[WC] TaTiGe2Si2 in C2, no. 5 (remark: doubtful: it includes the strain energy of another functional's geometry): formation energy = -0.47 eV/atom
[optB88-vdW] Cu3Sn in I4/mmm, no. 139: formation energy = 0.07 eV/atom; vs observed: Cu3Sn (ε): formation enthalpy -31 kJ/mol (298 K)